{"compound": "amorphous phase of InGaZnO4 (3 K/ps quench)", "system": "O vacancy (charge +1)", "method": "LAK on r2SCAN geometries", "remark": "not checked against measurements; a learned potential made the glass; such forms are almost never the stable ones; some sites may ionize in a larger cell", "standard deviation of the full EPR spectrum due to In, Ga and H hyperfine coupling, averaged over 30 sites [mT]": 180.5, "total In, Ga and H hyperfine broadening of the ESR signal (1σ), lowest of 30 sites [mT]": 40.0, "greatest overall electron spin resonance rms line width due to In, Ga and H hyperfine structure among 30 sites [mT]": 681.7, "SD (1σ) of the rms width of the whole EPR hyperfine pattern (In, Ga and H nuclei, 30 sites) [mT]": 162.3}
{"compound": "model SiOCH: methylated a-SiO2, 2.8 Si-CH3 nm⁻², 1.4 OH nm⁻²", "system": "reaction [C4H10O3Si]H* + RuO4 → [C4H10O3Si]RuO3(OH)* at a full inhibitor layer of butyltrihydroxysilane (bound by Si(nBu)(OH)3 → SiC4H11O3* + H*; 2.8 per nm²), less one molecule per cell,, lateral cell area: 1.45 nm²", "method": "r2SCAN+rVV10", "remark": "an unconfirmed saddle; one patch of a glass that a learned potential made; the slab may have a lower form", "shorter active H-O distance in the transition state [Å]": 1.09, "longer reacting H-O distance at the transition state [Å]": 1.41, "reacting Ru-O distance at the transition state [Å]": 2.28}
{"compound": "alpha-quartz GeO2", "space_group": "P3121", "system": "interstitial Zn", "method": "DFT-HSE06", "nearest-neighbour Zn–O distance, charge state +2 [Å]": 1.99, "nearest-neighbour Zn–O distance, charge state 0 [Å]": 1.82}
{"compound": "the gas-phase dissociation WOCl4(NHMe2) → WOCl4 + HNMe2", "method": "ωB97M-V//ωB97X-D3(BJ)", "remark": "not checked against measurements", "BDE at 0 K [eV]": 1.09}
{"compound": "antipolar orthorhombic (Pbca) HfO2", "system": "clamped to the polar phase's (001) plane at +3% biaxial strain, in its own lowest orientation", "method": "DFT-r2SCAN", "remark": "not checked against measurements", "calculated E_gap [eV]": 4.70}
{"compound": "clean copper (111) surface", "system": "inhibitor layer of butyltrihydroxysilane (bound by Si(nBu)(OH)3 → SiC4H11O3* + ½ H2), lateral cell area 1.48 nm², 0.7 molecules per square nanometre", "method": "r2SCAN+rVV10", "A_vdW/A_surface, with A_vdW the area covered by the molecules' van der Waals spheres": 0.29, "diameter of the largest gap in the layer [Å]": 7.9, "mean thickness of the molecular layer, from the surface to each molecule's top atom [Å]": 4.8}
{"compound": "Au on Pt's site beside a vacancy of Se in free-standing monolayer 1T-PtSe2", "method": "DFT-HSE06", "remark": "depends on the cell's size; a hybrid suits the metal reservoir poorly; a lower bound, as the guest's own compounds aren't counted; not checked against measurements", "E^f(q = 0) at the Pt-rich limit, Au chemical potential set by bulk fcc Au [eV]": 2.65, "E^f(q = 0) at the Se-rich limit, Au chemical potential set by bulk fcc Au [eV]": 1.88}
{"compound": "MoN(CO) adsorbed on the Mo(110) surface", "method": "r2SCAN+rVV10//rev-vdW-DF2", "remark": "the same calculation in rev-vdW-DF2 missed its lab check", "energy of formation from Mo(s), CH4(g), H2O(g), NH3(g) and H2(g) [eV]": 0.49}